Calculated properties

orthorhombic lutetium iron cobalt carbide Lu$_{4}$FeCo$_{3}$C$_{4}$ in Pmmm
functional: PBEsol
density: 9.85 g/cm³
energy above competing phases: 12 meV/atom
states at Fermi level: 0.77 per eV per atom

trigonal tungsten molybdenum nitride WMo$_{3}$N$_{6}$ in P$\bar{3}$1m
functional: r2SCAN
density: 8.21 g/cm³
energy above competing phases: 389 meV/atom
cohesive energy: 5.50 eV/atom
states at Fermi level: 0.35 per eV per atom

cubic FeCo$_{2}$Ni intermetallic in Fm$\bar{3}$m
functional: r2SCAN
density: 8.70 g/cm³
energy above competing phases: 99 meV/atom
cohesive energy: 4.72 eV/atom
states at Fermi level: 0.68 per eV per atom

monoclinic yttrium iridium boride YIrB in P2$_{1}$/c
functional: r2SCAN
density: 9.66 g/cm³
energy above competing phases: 21 meV/atom
cohesive energy: 6.62 eV/atom
states at Fermi level: 0.34 per eV per atom

orthorhombic LaAsSe in Pnma
functional: r²SCAN+rVV10
density: 6.36 g/cm³
energy above competing phases: 13 meV/atom
cohesive energy: 5.13 eV/atom
states at Fermi level: 0.00 per eV per atom

VCrAl in I4mm
functional: r2SCAN
density: 5.14 g/cm³
cohesive energy: 4.13 eV/atom

rhombohedral HfNbMnFe$_{3}$ intermetallic in R3m
functional: r2SCAN
density: 9.59 g/cm³
energy above competing phases: 33 meV/atom
cohesive energy: 5.13 eV/atom
states at Fermi level: 0.55 per eV per atom

TiMoPt2 in Pmma
functional: r2SCAN
density: 14.53 g/cm³
energy above competing phases: 51 meV/atom
cohesive energy: 6.11 eV/atom
states at Fermi level: 0.53 per eV per atom

monoclinic K$_{3}$LiMg$_{2}$Mn$_{2}$Zn$_{7}$P$_{8}$Te in Cm
functional: r2SCAN
density: 3.61 g/cm³
energy above competing phases: 45 meV/atom
cohesive energy: 2.81 eV/atom

CrFe3As3 in Pnma
functional: r²SCAN+rVV10
density: 7.05 g/cm³
energy above competing phases: 86 meV/atom
cohesive energy: 4.07 eV/atom
states at Fermi level: 0.53 per eV per atom

trigonal bismuth oxide Bi$_{2}$O$_{3}$ in P31c
functional: PBEsol
density: 10.06 g/cm³
energy above competing phases: 34 meV/atom
measured: Bi2O3 (α, P21/c): density 9.4 g/cm³ (X-ray density)

rhombohedral Y$_{5}$C$_{3}$P in R3
functional: r2SCAN
density: 4.97 g/cm³
energy above competing phases: 153 meV/atom
cohesive energy: 5.81 eV/atom

trigonal lithium silver fluoride LiAg$_{2}$F$_{6}$ in P3
functional: r2SCAN
density: 4.76 g/cm³
energy above competing phases: 55 meV/atom
cohesive energy: 3.05 eV/atom

tetragonal MnRuCuAl$_{2}$ intermetallic in I4mm
functional: r2SCAN
density: 6.73 g/cm³
energy above competing phases: 61 meV/atom
cohesive energy: 4.56 eV/atom
states at Fermi level: 0.46 per eV per atom

monoclinic magnesium indium nitride Mg$_{3}$InN$_{3}$ in P2/m
functional: r2SCAN
density: 4.06 g/cm³
energy above competing phases: 48 meV/atom
cohesive energy: 3.77 eV/atom

tetragonal AgSc$_{2}$O$_{2}$(PO$_{4}$) in P4$_{2}$/mcm
functional: r²SCAN+rVV10
density: 4.53 g/cm³
energy above competing phases: 228 meV/atom
cohesive energy: 5.94 eV/atom